TiHfCN in R3m, #160, Mo_Hf, 1-in-7 replacement; DFT-r2SCAN; density of states N(E) averaged over approximately E_F ± 0.4 eV 0.246 states/eV per atom
In₃GaGeTe₅ in C2, #5, Bi_Te (site 5 of 5), 1-in-15 replacement; DFT-r2SCAN; density of states N(E) averaged over approximately E_F ± 0.4 eV 0.369 states/eV per atom
GaAl₅N₃As₃ in P3m1, #156, neutral V_N (site 2 of 3), periodic cell with 48 atoms; DFT-r2SCAN; density of states N(E) averaged over approximately E_F ± 0.4 eV 0.129 states/eV per atom
simple cubic Ge, neutral V_Ge, periodic cell with 32 atoms; GFN1-xTB (tight binding); density of states N(E) averaged over approximately E_F ± 0.4 eV 0.480 states/eV per atom
WMoB4 in R3m; MS2; density of states N(E) averaged over approximately E_F ± 0.4 eV 0.280 states/eV per atom
Hf₉Ta₃In₁₀ in C2/m, #12; DFT-r2SCAN; density of states N(E) averaged over approximately E_F ± 0.4 eV 0.781 states/eV per atom
PdAu in R3̄m, #166, Hg_Au, 1-in-16 replacement; SCAN; density of states N(E) averaged over approximately E_F ± 0.4 eV 0.590 states/eV per atom
In₄As₃N in Pm3̄m, #221; TPSS (remark: doubtful); density of states N(E) averaged over approximately E_F ± 0.4 eV 0.459 states/eV per atom
WMoN2 in P3m1; vdW-DF-C09; density of states N(E) averaged over approximately E_F ± 0.4 eV 0.362 states/eV per atom
WTi₃C₄ in R3̄m, #166, neutral Cᵢ, periodic cell with 32 atoms; DFT (LDA); density of states N(E) averaged over approximately E_F ± 0.4 eV 0.296 states/eV per atom
RuAl in P4/mmm, #123, Ga_Al, 25% Ga doping, +3% biaxial strain in the (001) plane; revTPSS; density of states N(E) averaged over approximately E_F ± 0.4 eV 0.755 states/eV per atom
Si2CGe in R3m; DFT-PBE; density of states N(E) averaged over approximately E_F ± 0.4 eV 0.106 states/eV per atom; max. Γ phonon freq. (computed cell) 718.3 cm^-1
TiNb2AlC2 in P3m1, neutral Nb vacancy (site 1 of 4), 48-atom cell; DFT-PBE; density of states N(E) averaged over approximately E_F ± 0.4 eV 0.355 states/eV per atom
Au₃Ag₄In₅ in Cm, #8; DFT-PBE; density of states N(E) averaged over approximately E_F ± 0.4 eV 0.291 states/eV per atom
SnSi₂Ge₃ in P3m1, #156, neutral Ge_Sn, periodic cell with 24 atoms; optB88-vdW; density of states N(E) averaged over approximately E_F ± 0.4 eV 0.074 states/eV per atom
PtTe in R3̄m, #166, Ga_Pt, 1-in-14 replacement; DFT-PBEsol; density of states N(E) averaged over approximately E_F ± 0.4 eV 0.462 states/eV per atom
Ni₇Sn₄ in P6̄m2, #187, neutral Ni_Sn (11-fold site), periodic cell with 33 atoms; DFT-r2SCAN; density of states N(E) averaged over approximately E_F ± 0.4 eV 0.651 states/eV per atom; spin polarization near E_F -12.87 %
SrZn₂Sb₂ in P3̄m1, #164; DFT-PBE (remark: doubtful); density of states N(E) averaged over approximately E_F ± 0.4 eV 0.052 states/eV per atom
Pt, Zn_Pt, 1-in-27 replacement; DFT (LDA); density of states N(E) averaged over approximately E_F ± 0.4 eV 1.365 states/eV per atom
ScNbInC in P6₃mc, #186, neutral Nb_In, periodic cell with 32 atoms; DFT (LDA); density of states N(E) averaged over approximately E_F ± 0.4 eV 0.532 states/eV per atom
Ni₆TlAlN₂ in P4/mmm, #123; DFT-PBEsol; density of states N(E) averaged over approximately E_F ± 0.4 eV 0.559 states/eV per atom; modulus of rigidity (Hill average) 65.11 GPa; Young's modulus (Voigt–Reuss–Hill average) 176.8 GPa; elastic stiffness coefficient c11 331.7 GPa; elastic stiffness coefficient c12 150.0 GPa; elastic stiffness coefficient c13 151.1 GPa
Cu₃Ga in P6₃/mmc, #194; DFT-PBE (remark: doubtful); density of states N(E) averaged over approximately E_F ± 0.4 eV 0.269 states/eV per atom
Ta5Si3 in Fmmm, neutral Ta vacancy (11-fold site), 32-atom cell; DFT-PBEsol; density of states N(E) averaged over approximately E_F ± 0.4 eV 0.352 states/eV per atom
TaNb₂P₃ in P6̄m2, #187; DFT-r2SCAN; density of states N(E) averaged over approximately E_F ± 0.4 eV 0.231 states/eV per atom